Calculations on alpha-quartz GeO2 in P3221 with PBE0@PBE yield a calculated E$_{gap}$ of 5.82 eV. As measured, GeO2 (P3221) has a band gap of 6.6 eV (hexagonal, quartz type).

Calculations on Mo$_2$CuAl$_5$ in P4/mmm, tetragonal with DFT (PBEsol) yield a DOS near E$_F$ (about ±0.4 eV) of 0.196 states/eV per atom.